DFT results

Ca2PtAuP2 (No. 187), +3% (001) biaxial strain; DFT-HSE06; lowest zone-center optical phonon frequency (negative if imaginary) 45.62 cm⁻¹
2H-silver aluminium oxide; DFT-PBEsol; low-frequency dielectric constant 10.8